DFT results

When NbN (space group Fm-3m) (at 12 GPa) is calculated with rVV10 (remark: without LO-TO splitting), the ω_max(Γ) is 409 cm^-1. We ran DFT-PBE on wurtzite cadmium selenide (space group P63mc) (+0.75% biaxial strain in the (0001) plane) (remark: without LO-TO splitting) and found that its ω_max(Γ) is 172 cm^-1. We ran MACE-MPA-0 (machine-learned potential) on cubic Laves phase W2Zr (remark: without LO-TO splitting) and found that its ω_max(Γ) is 188 cm^-1. When ruthenium diselenide (RuSe2) (space group Pnnm) (-2.4% uniaxial strain along [010], other dimensions held) is calculated with DFT-PBEsol (remark: without LO-TO splitting), the ω_max(Γ) is 308 cm^-1. We ran PET-MAD-S 1.6 (machine-learned potential) on AgCsO (space group I4/mmm) (-1% biaxial strain in the (001) plane) (remark: without LO-TO splitting) and found that its ω_max(Γ) is 496 cm^-1. We ran DFT-PBE on PbSnSeTe (space group R3m) (at 1 GPa) (remark: without LO-TO splitting) and found that its ω_max(Γ) is 126 cm^-1. We ran MACE-MPA-0+D3(BJ) (machine-learned potential) on Mg2Zn4Se3Te3 (space group P3m1) (remark: without LO-TO splitting) and found that its ω_max(Γ) is 315 cm^-1. We ran SevenNet-l3i5 (machine-learned potential) on rubidium nickel chloride (RbNiCl3) (space group P63/mmc) (-2.25% biaxial strain in the (0001) plane) (remark: without LO-TO splitting) and found that its ω_max(Γ) is 284 cm^-1. We ran DFT-PBE on In2PSb (space group R3m) (remark: without LO-TO splitting) and found that its ω_max(Γ) is 280 cm^-1. When Y2AlInN4 (space group Cm) is calculated with PET-OMAD-S+D3(BJ) (machine-learned potential) (remark: without LO-TO splitting), the ω_max(Γ) is 645 cm^-1. When NaBi (space group P4/mmm) is calculated with DFT (r2SCAN) (remark: without LO-TO splitting), the ω_max(Γ) is 160 cm^-1. When CdAs2 (space group I4122) (+3% biaxial strain in the (001) plane) is calculated with DFT-PBEsol (remark: without LO-TO splitting), the ω_max(Γ) is 249 cm^-1.